First-principles data

r2SCAN+rVV10 gives a neutral missing Sn atom (v_Sn) in chalcopyrite ZnSnSb2 (at the Sn-rich extreme) (remark: ends as Sb on Sn's site beside a vacancy of Sb) a ΔE_f of 1.62 eV. r²SCAN predicts that a neutral missing B atom (v_B) in Al2B24C in Pnn2, No. 34 (4c position, (x, y, z) = (0.08, 0.33, 0.66), boron-rich environment) (remark: Another defect let the crystal relax to a form that is 3 meV per atom lower, so the crystal may be unstable, though in a metal so small a gain may come from the sampling of k-points) has an unrelaxed E_form of 0.03 eV. r2SCAN with HSE06 band edges predicts that Si substituting for Ga (Si_Ga) in AgHg2GaS4 in I-42m, No. 121 (at the allowed chemical potentials that minimize its formation energy) has an E_form (E_F at midgap) of -0.37 eV. r2SCAN with HSE06 band edges predicts that Cl substituting for O (Cl_O) in ScInO3 in R-3, No. 148 (at the allowed chemical potentials that minimize its formation energy) (remark: further charges may be stable) has an E_form (E_F at midgap) of 1.45 eV. r2SCAN with HSE06 band edges gives Co substituting for Zn (Co_Zn) in ZnTaO3F in P-1, No. 2 (remark: further charges may be stable) a ZPL position for electron capture by a center of charge +1 of 3.74 eV, a structural relaxation energy after a defect of charge +1 captures an electron of 0.92 eV, an average phonon energy for electron capture in charge state +1 of 85 meV, a classical NMP barrier (e⁻ capture, initial charge state +1) of 2.14 eV, a PL band maximum ħω_max for radiative capture of a CBM electron in charge state +1 of 2.81 eV and a free-to-bound emission linewidth at 300 K (electron capture in charge state +1) of 0.69 eV. HSE06 gives Ba2CaO2F2(101) surface in I4/mmm, No. 139 (top layer a half-occupied layer of CaO, then F, from the bulk band edges) a conduction band minimum below the vacuum level of 0.12 eV. HSE06 predicts that NiCO3(10-14) surface in R-3c, No. 167 (top layer O, then NiCO, from the bulk band edges) has a conduction band minimum below the vacuum level of 2.89 eV. r2SCAN+U predicts that PbNiF6(10-11) surface in R-3, No. 148 (top layer a half-occupied layer of Ni, then F) has a computed E_g,surf of 2.29 eV. HSE06 gives double perovskite Ba2YNbO6(100) surface (top layer O, then 2 Ba, from the bulk band edges) a conduction band minimum below the vacuum level of 0.45 eV. r2SCAN+rVV10 with HSE06 band edges gives O substituting for S (O_S) in NbS3 in P21/c, No. 14 (site 4e, (x, y, z) = (0.38, 0.16, 0.59), μ limit with the lowest defect E_form) an E_form (E_F at midgap) of 1.36 eV. r²SCAN predicts that ordered SrPt2Ga1.5Al0.5(101) surface in P-4m2, No. 115 (top layer a half-occupied layer of Sr, then PtAl and, on the other side, top layer a half-occupied layer of Sr, then PtGa) has a surface energy γ̄ (mean of top and bottom surfaces) of 1.09 J m⁻² and a half the trace of the mean surface stress tensor (tensile positive) of 1.4 N/m. r2SCAN+rVV10 with HSE06 band edges predicts that C8H8Cu2N8 in P21/c, No. 14 has an n-type doping limit (E_CBM − E_F) of 1.57 eV.